- Al3Sc in Pm-3m, Fe migration by the vacancy mechanism, on Al's site, paired with a vacancy of Al, rich limits set by the pure elements or spontaneous vacancies, ignoring other compounds: r2SCAN meta-GGA (remark: this method missed its lab check; diffusion in real samples may be far faster) Al-rich activation energy for diffusion via equilibrium vacancies 3.02 eV, Sc-rich activation energy for diffusion via equilibrium vacancies 2.37 eV
- OH-terminated amorphous SiO2 (4.1 OH nm⁻²), reaction O-H* + Ru(dmpd)2 → O-Ru(dmpd)* + Hdmpd (Ru(dmpd)2 = bis(2,4-dimethylpentadienyl)ruthenium) at a full inhibitor layer of acetic acid (bound by AcOH + OH* → C2H3O2* + H2O; 3.4 per nm²), 1.45 nm² supercell, gas pressure 10 Pa: transition-state theory on HSE06-D3(BJ)//r²SCAN+rVV10 (remark: not checked against measurements; from a constrained structure, not a true saddle; one patch of a glass that a learned potential made; the slab has a lower form; with estimated vibrations) E_a(from adsorbed state, 250 °C) in the Arrhenius rate law 1.81 eV, log10 k_fwd (k_fwd in s⁻¹, adsorbed reactant) at 250 °C -3.9, log10 k_r (reverse reaction, k_r in s⁻¹) at 250 °C 7.1, log10 of the fraction of impinging molecules that react at 250 °C -16.1
- paired Sc_Al and O_N substituents at the 180° DW on (21-30) in wz-AlN, IDB* structure, kink-kink separation 2.5 cells, kink-mediated wall motion using the existing kinks, charge q = +1, defect at (0.333, 0.667, 0) + (-0.333, 0.333, 0) in nonpolar-parent fractional coordinates, areal density 1/(82 Å²) on the wall: r²SCAN+rVV10 distance from O to its nearest bonded neighbor in the preferred domain 1.90 Å, Bader atomic charge of O in the domain where it is most stable -1.72 e
- bare RuAl(110), O atom (bonded to H and C, and to Al of the surface; donating an H bond to O) of intact adsorbed acetylacetone (enol), coverage 1.00 per nm²: RPBE ΔSCF on r²SCAN+rVV10 geometries (remark: not checked against measurements) core-level O 1s binding-energy shift (relative to O bonded to H and C in gaseous Hacac, after adding the adsorbate-free surface's work function) -1.47 eV
- L12 Rh3Zr: r2SCAN meta-GGA (remark: not checked against measurements) ρλ at constant λ 7.35 ×10⁻¹⁶ Ω m²
- the reaction Ta(C2H5)Br4* + H* → TaBr4* + C2H6* on Al-terminated Al3Ta(110): rev-vdW-DF2 (remark: this method missed its lab check; a lower minimum lies just before the saddle) activation energy relative to the separately adsorbed reactants 0.25 eV
- OH-terminated amorphous HfO2 (6.7 OH nm⁻²), reaction O-[C3H9Si]* + Hf(MeCp)2Me2 → O-Hf(MeCp)2Me* + [C3H9Si]Me (Hf(MeCp)2Me2 = dimethylbis(methylcyclopentadienyl)hafnium) at a full inhibitor layer of (dimethylamino)trimethylsilane (bound by SiMe3(NMe2) + H* → SiC3H9* + C2H7N; 2.5 per nm²), less one molecule per cell,, surface cell area 1.19 nm²: HSE06-D3(BJ)//r²SCAN+rVV10 (remark: not checked against measurements; a higher saddle may lie on the way; an unconfirmed saddle; one patch of a glass that a learned potential made) E_TS relative to the separated reactants 2.23 eV, activation energy E_a referenced to the adsorbed state 3.52 eV
- surface reaction BHN(C(CH3)(NCH3))(CH3)(ads) → BN(C(CH3)(NCH3))(CH3)(ads) + H(ads) on Ru(0001): RPBE//rev-vdW-DF2 (remark: not checked against measurements) ΔE of reaction with adsorbates at infinite separation -0.50 eV
- indium gallium zinc oxide in P2/m, O-site vacancy paired with a Zn antisite on the Ga site, ordered cations, ground-state configuration in each charge state: DD-r²SCAN (remark: not checked against measurements) relaxation volume (charge state +1, electron reservoir at the VBM) 4.3 Å3, ΔV_rel (q = +1, E_F = E_C) 8.0 Å3, dE_f/dε_∥ ((001) biaxial strain, tension positive, charge state +1, E_F = E_VBM) -80 meV/%, dE^f/dε under [100] uniaxial tension, charge state +1, E_F = E_V -47 meV/%
- MgZn2-type Os2Sc: DFT (PBEsol) (remark: not checked against measurements) total Fermi surface area, summed over both spins 29.7 Å⁻², average Fermi velocity 3.62 ×10⁵ m/s, Fermi-level DOS per atom 0.923 states/(eV atom)
- rutile TiO2 with 1 La for Ti and 1 Ta for Ti in 8 formula units, lowest arrangement found, stress-free, space group P1, the ideal rutile cell's axes a ≤ b, single domain at 0 K and fixed strain: DFT-LDA (remark: the same calculation in r2SCAN+rVV10 missed its lab check; the rutile cell is partly reconstructed; the cell is polar, so this may be a frozen ferroelectric's response; undoped rutile TiO2 comes out much too soft) orientationally averaged static dielectric constant 37.1, a-axis static dielectric constant 32.6, b-axis static dielectric constant 29.3, static permittivity parallel to the c axis 49.3
- AsH3 adsorbed on Mo(110)-(2×1)-O with 0.5 ML O in threefold hollows, 0.89 intact molecules per nm²: r²SCAN+rVV10 (remark: not checked against measurements; at best metastable, as a reacted form is lower in r2SCAN+rVV10) E_ads (negative for stable adsorption) -0.89 eV